Compound  Case  Functional  Remark  Result
CHCCHO* → CHCCH* + O* on Rh(100)  -  r2SCAN+rVV10//rev-vdW-DF2  the same calculation in rev-vdW-DF2 missed its lab check  activation barrier relative to the adsorbed reactant 1.24 eV; E_TS − E(gas-phase reactant) -3.34 eV
elementary step BH2OC(CH3)(CHC(CH3)(O))(ads) → acac(ads) + BH2(ads) on the Ru(10-11) surface  acac: acetylacetonate  optB88-vdW//rev-vdW-DF2  the same calculation in rev-vdW-DF2 missed its lab check; a lower, chelated state may have been missed  activation barrier relative to the adsorbed reactant 0.81 eV